DFT results

A-type samaria | r²SCAN | vibrational free energy F_vib at T = 50 K 53 meV atom⁻¹ | vibrational free energy F_vib at T = 100 K 51 meV atom⁻¹ | vibrational free energy F_vib at T = 200 K 39 meV atom⁻¹ | vibrational free energy F_vib at T = 298 K 18 meV atom⁻¹ | vibrational free energy F_vib at T = 600 K -84 meV atom⁻¹ | vibrational free energy F_vib at T = 1000 K -276 meV atom⁻¹
La2Cu2O2SeS (P4mm) | r²SCAN (remark: signs depend on the cell's orientation) | piezoelectric modulus d15 4.3 pC/N | piezoelectric modulus d31 0.3 pC/N | piezoelectric modulus d33 1.0 pC/N
triclinic Ga₂ZnTe₂S₂ (No. 1) | r²SCAN and r²SCAN+rVV10 (remark: signs depend on the cell's orientation) | electronic part of the linear electro-optic coefficient r52 3.52 pm/V | electronic part of the linear electro-optic coefficient r63 3.66 pm/V | electronic part of the linear electro-optic coefficient r41 3.29 pm/V | electronic part of the linear electro-optic coefficient r43 1.33 pm/V | electronic part of the linear electro-optic coefficient r32 1.24 pm/V | electronic part of the linear electro-optic coefficient r22 0.86 pm/V
Ba6SeS5 (C2/m) | r²SCAN+rVV10 | √⟨u²⟩ per Cartesian component for Ba at 298 K 0.101 Å | √⟨u²⟩ per Cartesian component for Se at 298 K 0.104 Å | √⟨u²⟩ per Cartesian component for S at 298 K 0.107 Å